Simulation summary

Zn2WO4 (C2/c) | r2SCAN+U | highest polar longitudinal optical phonon frequency: 878 1/cm
Yb2Ge2O7 (Fd-3m) | r2SCAN and HSE06 | highest polar longitudinal optical phonon frequency: 714 1/cm